Q: What does DFT-r2SCAN give for Y6MgNi2 (Immm)?
A: The unscreened plasma frequency is 1.58 eV, the Fermi-surface rms average of vF is 1.49 ×10⁵ m/s, the ρ0λ product is 32.0 ×10⁻¹⁶ Ω m², the minimum plasma energy ħω_p is 1.53 eV, the plasma frequency along the direction where it is highest is 1.66 eV and the resistivity–mean free path product along the best axis is 30.1 ×10⁻¹⁶ Ω m².

Task: estimate the DFT-r2SCAN result for Y4CuAl12 (Im-3m).
Answer: unscreened plasma frequency 3.71 eV, Fermi-surface rms average of vF 5.84 ×10⁵ m/s and ρ0λ product 22.1 ×10⁻¹⁶ Ω m²